{"formula": "reactant complex of the gas-phase protolysis ZnCl2 + (CH3)2NNH2 → Zn(CH3N(CH3)NH)Cl + HCl", "case": "singlet", "xc": "ωB97X-D3(BJ)", "r(Zn–Cl) of the scissile bond [Å]": 2.16, "Zn-Cl Mayer bond order (bond broken by the reaction)": 0.96, "r(H–N) of the scissile bond [Å]": 1.02, "H-N Mayer bond order (bond broken by the reaction)": 0.97, "Zn-N bond distance (bond that forms during the reaction) [Å]": 2.11, "Zn-N MBO (bond formed on reaction)": 0.43}